| crystal | space group | case | theory | frequency below which heat is carried in 100 nm grains (50%) [cm-1] | frequency below which heat is carried in 100 nm grains (90%) [cm-1] |
|---|---|---|---|---|---|
| pyrite iron disulphide | - | temp. 300 K | r2SCAN | 195 | 319 |
| Ba2Gd(CO3)2F3 | Pbcn | at 300 K | r2SCAN | 45 | 105 |
| orthorhombic indium oxide bromide (InOBr) | Pmmn, #59 | temp. 300 K | r2SCAN+rVV10 | 81 | 348 |
| BiGeTe3 | C2/m | at 300 K | r2SCAN+rVV10 | 39 | 114 |
| triclinic GaSO4F | P-1, #2 | temp. 300 K | r2SCAN | 88 | 249 |
| cubic Zn2Ge3O8 | P4_332, #212 | temp. 600 K | r2SCAN | 62 | 137 |
| trigonal VMgBaF6 | P-31c, #163 | temp. 300 K | r2SCAN+U | 49 | 177 |
| monoclinic Zn2MgSe3 | Cc, #9 | temp. 600 K | r2SCAN | 50 | 106 |
| BaGa2Se4 | I422 | at 600 K | r2SCAN+rVV10 | 52 | 145 |
| monoclinic CaSr2BaTe4 | P2/m, #10 | temp. 300 K | r2SCAN+rVV10 | 53 | 93 |
| SrZrSi2O7 | C2 | at 300 K | r2SCAN | 106 | 370 |
| orthorhombic GaNiS2 | I2_12_12_1, #24 | temp. 300 K | r2SCAN | 68 | 134 |
| monoclinic SnGa4O8 | C2/m, #12 | temp. 600 K | r2SCAN | 106 | 263 |
| cubic ScBa2AsO6 | Fm-3m, #225 | temp. 300 K | r2SCAN | 96 | 279 |
| Mg14NiVO16 | P4/mmm | at 600 K | r2SCAN+U | 159 | 384 |
| WGe2 | Pnma | at 600 K | r2SCAN | 104 | 183 |
| tetragonal MnCs2F5 | P4/mmm, #123 | temp. 300 K | r2SCAN+U | 56 | 301 |
| rhombohedral Al2SrSb2 | R-3m, #166 | temp. 600 K | r2SCAN+rVV10 | 69 | 108 |
| tetragonal MgMnSe2O8 | I-4m2, #119 | temp. 300 K | r2SCAN+U | 92 | 287 |
| orthorhombic NbAgCs2Se4 | Fddd, #70 | temp. 300 K | r2SCAN+rVV10 | 24 | 89 |
| monoclinic NbTaO5 | Cc, #9 | temp. 600 K | r2SCAN | 77 | 336 |
| rhombohedral RuAlBa2O6 | R-3m, #166 | temp. 600 K | r2SCAN | 69 | 320 |
| orthorhombic MgSr4Si2N6 | Fddd, #70 | temp. 300 K | r2SCAN | 123 | 384 |
| tetragonal Al4Bi2BaO12 | I4/m, #87 | temp. 600 K | r2SCAN | 59 | 307 |
| Ag2GaS3 | Cc | at 300 K | r2SCAN | 29 | 87 |
| AgRuTeO6 | P-31c | at 600 K | r2SCAN | 65 | 284 |
| tetragonal zirconium fluoride (ZrF4) | P4_2/m, #84 | temp. 600 K | r2SCAN | 76 | 180 |
| FeOsO4 | I41md | at 600 K | r2SCAN+U | 87 | 237 |
| orthorhombic Al2PbS4 | Cccm, #66 | temp. 300 K | r2SCAN | 180 | 322 |
| monoclinic ScBiCa2O6 | P2_1/c, #14 | temp. 600 K | r2SCAN | 71 | 262 |
| triclinic AgY3O6 | P-1, #2 | temp. 300 K | r2SCAN | 97 | 256 |
| monoclinic yttrium oxytungstate | - | temp. 600 K | r2SCAN | 66 | 270 |